formula & symmetry & theory & remark & result \\
\hline
Y$_2$Zn$_2$Te & No. 187 & r²SCAN & - & −ΔE for reaction with Mg(s) 0.08 eV per Mg atom; first-step mass gain due to Mg uptake 5.2 % \\
Fm-3m LuS(100) on I-4 ZnGa2S4(100) & - & r2SCAN+rVV10 with HSE06 band edges & this method failed a lab check: a barrier's change between two metals on one substrate & Schottky barrier to the conduction band 0.753 eV; Schottky barrier to the valence band 2.82 eV \\
RuGa$_2$ (001) [Fddd]/GaAs (111)A [F$\bar{4}$3m] stack, lattice match 2 & - & r2SCAN+rVV10 & - & work of separation W$_{sep}$ 1.56 J m⁻²; shortest interatomic distance across the interface 2.33 Å; interface dipole barrier -0.584 eV \\
R-3c TeO3(0001) on P63/mmc BN(0001) & - & r2SCAN+rVV10 & - & work of separation W$_{sep}$ 0.370 J m⁻²; shortest interatomic distance across the interface 2.58 Å; interface dipole barrier 2.39 eV \\
Pt$_3$Ge (101) [I4/mcm]/Zr$_3$Al$_3$C$_5$ (0001) [P6$_3$/mmc] stack & - & r2SCAN+rVV10 & - & work of separation W$_{sep}$ 3.75 J m⁻²; shortest interatomic distance across the interface 2.34 Å; contact potential V$_c$ 2.39 eV \\
Fm-3m Rh(100) on P4/nmm AgLaOS(001) & - & r2SCAN+rVV10 with HSE06 band edges & this method failed a lab check: a barrier's change between two metals on one substrate & Schottky barrier to the conduction band 0.192 eV; Schottky barrier to the valence band 2.20 eV \\
YZr$_5$N$_6$ & No. 12 & r²SCAN & - & negative of the reaction energy with solid Cu 0.00 eV per Cu atom; first-step mass gain due to Cu uptake 0.0 % \\
GaSb (111)B [F$\bar{4}$3m]/ZnGeO$_3$ (0001) [R$\bar{3}$] stack, lattice match 2 & - & r2SCAN+rVV10 & - & work of separation W$_{sep}$ 1.01 J m⁻²; shortest interatomic distance across the interface 1.95 Å; interface dipole barrier 0.623 eV \\
Ta (110) [Im$\bar{3}$m]/KNdS$_2$ (10$\bar{1}$4) [R$\bar{3}$m] stack & - & r2SCAN+rVV10 & this method failed a lab check: work of separation & work of separation W$_{sep}$ 1.41 J m⁻² \\
Sc/amorphous HfO$_2$ & - & r²SCAN & a learned potential made the glass; this method failed a lab check: effective work function on HfO₂ & metal gate effective work function 3.38 eV \\
NaErS$_2$ (10$\bar{1}$4) [R$\bar{3}$m]/NaYS$_2$ (10$\bar{1}$4) [R$\bar{3}$m] interface & - & r2SCAN+rVV10 with HSE06 band edges & 4f levels left out & hole barrier from NaErS$_2$ into NaYS$_2$ 0.0564 eV; electron barrier from NaYS$_2$ into NaErS$_2$ 0.0132 eV \\
WC (10$\bar{1}$0) [P$\bar{6}$m2]/BaPbO$_3$ (121) [Imma] stack & - & r2SCAN+rVV10 & this method failed a lab check: work of separation & work of separation W$_{sep}$ 2.44 J m⁻² \\
junction between In$_{0.5625}$Al$_{0.25}$Ga$_{0.1875}$As$_{0.25}$P$_{0.75}$ and In$_{0.5625}$Al$_{0.25}$Ga$_{0.1875}$As on a (001) InP substrate & - & HSE06 + spin-orbit coupling & - & electron barrier from In$_{0.5625}$Al$_{0.25}$Ga$_{0.1875}$As$_{0.25}$P$_{0.75}$ into In$_{0.5625}$Al$_{0.25}$Ga$_{0.1875}$As -0.336 eV; hole barrier from In$_{0.5625}$Al$_{0.25}$Ga$_{0.1875}$As$_{0.25}$P$_{0.75}$ into In$_{0.5625}$Al$_{0.25}$Ga$_{0.1875}$As -0.202 eV; theoretical energy gap of In$_{0.5625}$Al$_{0.25}$Ga$_{0.1875}$As$_{0.25}$P$_{0.75}$ 1.52 eV; theoretical energy gap of In$_{0.5625}$Al$_{0.25}$Ga$_{0.1875}$As 0.981 eV \\
AgLaOS (001) [P4/nmm]/Ca$_4$Bi$_2$O (001) [I4/mmm] interface & - & r2SCAN+rVV10 with HSE06 band edges & - & hole barrier from AgLaOS into Ca$_4$Bi$_2$O -2.52 eV; electron barrier from Ca$_4$Bi$_2$O into AgLaOS -1.05 eV \\
Nb$_3$Sn (100) [Pm$\bar{3}$n] on a SiO$_2$ (001) [P4$_1$2$_1$2] substrate & - & r2SCAN+rVV10 with HSE06 band edges & this method failed a lab check: a barrier's change between two metals on one substrate & Schottky barrier to the conduction band 2.99 eV; Schottky barrier to the valence band 4.56 eV \\
RbTbS$_2$ (0001) [R$\bar{3}$m]/InP (111)A [F$\bar{4}$3m] stack, lattice match 3 & - & r2SCAN+rVV10 & - & work of separation W$_{sep}$ 0.325 J m⁻²; shortest interatomic distance across the interface 3.42 Å; interface dipole barrier -1.58 eV \\
ZnWO$_4$ (111) [P2/c]/CaO$_2$ (001) [I4/mmm] stack & - & r2SCAN+rVV10 & - & work of separation W$_{sep}$ 0.455 J m⁻²; shortest interatomic distance across the interface 2.35 Å; interface dipole barrier 0.00270 eV \\
Fm-3m GeTe(100) on P-4m2 AlInP2(100) [zincblende (110)] & - & r2SCAN+rVV10 & - & work of separation W$_{sep}$ 0.727 J m⁻²; shortest interatomic distance across the interface 2.42 Å; interface dipole barrier -0.990 eV \\
Sn (100) [I4$_1$/amd]/PdCoO$_2$ (01$\bar{1}$2) [R$\bar{3}$m] stack & - & r2SCAN+rVV10 & - & work of separation W$_{sep}$ 1.46 J m⁻²; shortest interatomic distance across the interface 2.25 Å; contact potential V$_c$ -1.05 eV \\
interface between Ir (111) and ZnTiO$_3$ (10$\bar{1}$4) & - & r2SCAN+rVV10 & - & equilibrium interfacial distance d$_0$ 1.58 Å \\
AgScSe$_2$ (10$\bar{1}$0) [P$\bar{3}$m1]/TlInSe$_2$ (110) [I4/mcm] stack & - & r2SCAN+rVV10 & - & work of separation W$_{sep}$ 0.354 J m⁻²; shortest interatomic distance across the interface 3.04 Å; interface dipole barrier 1.02 eV \\
Cmcm ZrSi2(021) on Pnma PtSi(101) & - & r2SCAN+rVV10 & - & work of separation W$_{sep}$ 2.89 J m⁻²; shortest interatomic distance across the interface 2.40 Å; contact potential V$_c$ -0.253 eV \\
P4/nmm ZrS(001) on R-3m RbLuSe2(0001) & - & r2SCAN+rVV10 with HSE06 band edges & this method failed a lab check: a barrier's change between two metals on one substrate & Schottky barrier to the conduction band 2.64 eV; Schottky barrier to the valence band 0.0162 eV \\
Co (10$\bar{1}$0) [P6$_3$/mmc] on a SrCaSi (001) [Pnma] substrate & - & r2SCAN+rVV10 with HSE06 band edges & this method failed a lab check: a barrier's change between two metals on one substrate & Schottky barrier to the conduction band 0.410 eV; Schottky barrier to the valence band 0.431 eV \\